Computed values

a (110)-oriented tetragonal ordered PbSe0.5Te0.5 surface (P4/nmm) (9.4-Å-thick slab) was studied in HSE12, where its ionization energy equals 4.8 eV.